First-principles data

Crystal & Symmetry & Case & Method & Remark & Result & experimental value \\
\hline
CsFeTe2 & I-4m2 & - & r2SCAN & - & largest atomic moment 3.45 μB; magnetisation 0.00 T & - \\
MoFeBa$_2$O$_6$ & Cmcm & - & r2SCAN & - & density 6.59 g/cm³; energy above competing phases 19 meV/atom; cohesive energy 5.70 eV/atom; states at Fermi level 0.22 per eV per atom & - \\
ZrNbI5 & P-1 & - & r2SCAN+rVV10 & - & magnetic moment 0.00 μB per atom & - \\
CaSrO$_2$ & I4$_1$/amd & - & r2SCAN+rVV10 & - & volume 15.3 Å³ per atom & - \\
Cd$_3$K$_2$RbSb$_3$ & R32 & - & HSEsol & - & volume 35.3 Å³ per atom & - \\
CrVO4-type VFeO$_4$ & - & - & PBE+U & - & calculated band gap 1.91 eV & VFeO4 (phase I, P-1): band gap 2.1 eV \\
Fe$_2$GeO$_5$ & P$\bar{1}$ & - & r2SCAN+U & - & calculated band gap 2.29 eV & - \\
Ag2RuNbO6 & C2 & - & HSE06 & - & calculated band gap 2.20 eV & - \\
CrFe$_3$Li$_4$O$_8$ & C2/m & - & r2SCAN+U & - & volume 9.0 Å³ per atom & - \\
LiSb$_3$O$_8$ & P2 & - & HSE06 & - & calculated least direct gap 3.36 eV; density 6.26 g/cm³; energy above competing phases 19 meV/atom & - \\
Be$_2$SrN$_2$ & I4/mcm & - & an optimally tuned hybrid (PBE-based) & - & tuned share of exact exchange at short range 23.9 %; spread of the Wannier function that it's tuned on 1.80 Å² & - \\
Cu$_4$NaTe$_3$ & P$\bar{6}$m2 & - & r2SCAN & - & magnetic moment 0.00 μB per atom & - \\
B2 InTm & - & - & r2SCAN & 4f moments left out & magnetic moment 0.00 μB per atom & - \\
CoCa$_2$SiO$_6$ & P2$_1$/c & - & r2SCAN+U & - & magnetic moment 0.00 μB per atom & - \\
LuOCl & P4/nmm & - & PBE & - & magnetic moment 0.00 μB per atom & - \\
ThFe2Be2 & Fmmm & - & r2SCAN & - & formation energy 0.12 eV per atom & - \\
Al$_3$O$_3$N & Ima2 & - & r2SCAN & - & formation energy -2.76 eV per atom & - \\
Ba2VO3F3 & Cm & - & r2SCAN & - & magnetic moment 0.00 μB per atom & - \\
CaSi2CN2 & Cmc21 & - & r2SCAN & - & bulk modulus 199 GPa & - \\
Ga$_2$Au$_4$Ce & I4/mmm & - & r2SCAN & - & volume 19.1 Å³ per atom & - \\
ZrHfBa$_2$Te$_6$ & Pmc2$_1$ & - & r2SCAN+rVV10 & - & formation energy -1.46 eV per atom & - \\
Ra$_3$N$_6$C$_2$ & C2/m & - & r2SCAN & - & formation energy -0.76 eV per atom & - \\
NiRb$_2$I$_4$ & P4/mmm & - & HSE06 & - & calculated band gap 1.87 eV & - \\
OsNiPb$_2$O$_6$ & P2$_1$/c & - & r2SCAN & - & density 10.22 g/cm³; energy above competing phases 30 meV/atom; cohesive energy 4.73 eV/atom; states at Fermi level 0.23 per eV per atom & - \\
CuSrO$_2$I & Cmcm & - & HSE06 & - & calculated band gap 0.97 eV & - \\
HgLi$_2$S$_2$ & I4/mmm & - & r2SCAN & - & formation energy -0.98 eV per atom & - \\
MoCoF$_6$ & R$\bar{3}$ & - & r2SCAN+U & - & formation energy -2.59 eV per atom & - \\
Si$_3$O$_5$F$_2$ & Ama2 & - & DD-RSH-CAM & - & calculated excess of the least direct gap over the band gap by DD-RSH-CAM 0.20 eV & - \\
LuOF & P42/mmc & - & HSE06 & - & calculated band gap 6.72 eV & - \\
Heusler SnMnCo$_2$ & - & - & r2SCAN & - & largest atomic moment 3.40 μB; magnetisation 1.15 T; size of the spin polarisation at Fermi level 29 %; lead of parallel spins over the best other order 103 meV per magnetic atom & ordered moment 4 μB (L2_1, for Mn); SnMnCo2 (Fm-3m): saturation magnetisation 0.993 T (298 K, effective magnetisation, includes small anisotropy contribution; 100 nm film, ferromagnetic resonance) \\
MgY$_3$Li$_2$ & R$\bar{3}$m & spin-paired calculation & r2SCAN & - & volume 27.1 Å³ per atom & - \\
InNaK$_2$Sb$_2$ & Ibam & - & PBE & - & formation energy -0.47 eV per atom & - \\